Simulation summary

Q: What does r2SCAN meta-GGA give for an In atom (bonded to 6 O; 3.31 Å from the defect) at interstitial H (charge -1; as a hydroxyl; nearest metals Zn at 2.4 Å, Zn at 2.4 Å, Zn at 2.5 Å, In at 2.8 Å and In at 2.9 Å) in amorphous phase of In-Ga-Zn-O with 3:1:2 cation stoichiometry (remark: such values missed their lab check, which had only other elements; a learned potential made the glass; metals trap two of the electrons, and in HSE06 such forms are almost never as stable as charge +1)?
A: The indium-115 quadrupolar coupling C_Q is 132 MHz and the quadrupole asymmetry parameter η is 0.60.

Task: estimate the scalar-relativistic ωB97M-V result for a free pair of neutral osmium and platinum atoms (lowest electronic state found, relative to the separated-atom limit) (remark: not checked against measurements; lacks spin-orbit coupling, which matters here).
Answer: interaction energy at a separation of 1.1 Å 189.1 eV, interaction energy at a separation of 1.2 Å 115.3 eV, interaction energy at a separation of 1.3 Å 69.82 eV, interaction energy at a separation of 1.4 Å 41.80 eV, interaction energy at a separation of 1.5 Å 24.56 eV and interaction energy at a separation of 1.6 Å 13.99 eV

Task: estimate the r2SCAN meta-GGA result for an In atom (bonded to 5 O at 2.04 to 2.34 Å) in indium zinc oxide (amorphous, 1 In per 1 Zn) (defect-free, melt-quenched sample 3) (remark: such values missed their lab check, which had only other elements; a learned potential made the glass).
Answer: indium-115 quadrupolar coupling C_Q -288 MHz and quadrupole asymmetry parameter η 0.19

Q: What does ωB97M(2)//PBE0-D3(BJ) give for the gas-phase reaction InF3(NCMe) → InF3 + MeCN (NCMe: acetonitrile) (remark: this method missed its lab check)?
A: The bond dissociation enthalpy (BDE) at 298 K is 107.1 kJ mol⁻¹.

Q: What does LAK + Landauer transport give for grain-boundary S in bcc Mo (Σ5 (001) twist) (interstitial solute, 1.01×10¹⁴ atoms/cm²) (remark: the same calculation in r2SCAN missed its lab check on pure metals' clean boundaries; may not be converged)?
A: The RA_doped − RA_clean is 0.090 fΩ m², the specific resistance is 1.28 fΩ m², the mean electron reflectance is 60.5 % and the Landauer conductance per unit area is 0.4723 ×10¹⁵ S/m².

Q: What does r2SCAN meta-GGA give for a Ga atom (bonded to 4 O at 1.81 to 1.91 Å) in a-InGaZnO4 (defect-free, melt-quenched sample 4) (remark: such values missed their lab check; a learned potential made the glass)?
A: The NQCC C_Q for Ga-71 is -12.5 MHz and the quadrupole asymmetry parameter η is 0.20.

Q: What does DD-PBE0 on HSE06 geometries give for silicon-site magnesium (Mg_Si) in β-silicon nitride (charge 0, spin 1, about Cs symmetry, nucleus: Si with 4 N at 1.72 to 1.74 Å, 1.74 Å from the atom with the most spin)?
A: The site spin magnetisation (Voronoi-cell integration) is 0.001 electrons.

Task: estimate the ωB97M(2)//PBE0-D3(BJ) result for the gas-phase reaction SeH2 + NH3 → SeH(NH2) + H2 (remark: not checked against measurements; the barrier from the reactants' complex may be much higher).
Answer: ΔH‡ (298 K), one step, relative to separated reactants 309.9 kJ mol⁻¹

Task: estimate the rev-vdW-DF2 result for cyclohexa-1,3-diene on the Rh(111) surface (1.57 nm² cell, chd: 1,3-cyclohexadiene).
Answer: Φ(θ = 2.5 nm⁻²) 3.77 eV and average Bader charge per adsorbate at a coverage of 2.5 nm⁻² -0.23 e

Task: estimate the HSE06-D3(BJ)//r²SCAN+rVV10 result for the reaction O-H* + Sn(iPr)(NMe2)3 → O-Sn(iPr)(NMe2)2* + HNMe2 (first ligand exchange) on hydroxylated cubic bixbyite In2O3(111) with 3.4 bridging OH groups per nm² (slab model with a 1.78 nm² lateral cell) (remark: r2SCAN+rVV10 missed its lab check on barriers).
Answer: activation barrier from the adsorbed state 0.09 eV, transition-state energy relative to the separated reactants -1.67 eV, backward barrier from the adsorbed products 0.02 eV and effective energy barrier including the desorption step (largest climb from any state to any later state) 0.79 eV

Task: estimate the LAK on r²SCAN geometries result for an O atom (bonded to 1 In and 3 Zn; 3.40 Å from the defect) at an O vacancy (charge +2; the missing O was bonded to 2 In and 2 Zn; nearest metals In at 2.1 Å, Zn at 2.6 Å, Zn at 2.6 Å, In at 2.7 Å and Zn at 3.2 Å) in indium zinc oxide (amorphous, 1 In per 3 Zn) (remark: such values missed their lab check; a learned potential made the glass; includes a lasting rearrangement of the glass).
Answer: ¹⁷O QCC (C_Q) -2.17 MHz

Q: What does LAK give for lutetium monosilicide (Cmcm, no. 63) (r2SCAN-relaxed structure, c < a < b)?
A: The average carrier speed at the Fermi level is 6.17 ×10⁵ m/s.